Simulation summary

r2SCAN meta-GGA run on ScZrAuIn (space group P4mm) finished: interband ε2 (3 eV) = 13, interband ε2 (5 eV) = 11
r2SCAN meta-GGA run on Ti2Nb6Mo (space group P-1) finished: electrons per atom (filled shells, Ti 3d) = 2.8, band centre from the Fermi level (filled shells, Ti 3d) = -1.18 eV, electrons per atom (filled shells, Nb 4d) = 4.3, band centre from the Fermi level (filled shells, Nb 4d) = -1.72 eV, electrons per atom (filled shells, Mo 4d) = 5.2, band centre from the Fermi level (filled shells, Mo 4d) = -2.05 eV
r2SCAN meta-GGA run on A15 Zr3Au (space group Pm-3n) finished: shear modulus = 55.6 GPa, Young's modulus = 145 GPa, Poisson ratio = 0.31, density = 9.35 g/cm³, hydrostatic bulk modulus = 124 GPa, universal anisotropy index = 0.49
r2SCAN meta-GGA run on ordered Ta1.5Nb0.5S3 (space group P6322) finished: mean electron effective mass = 1.10 m_e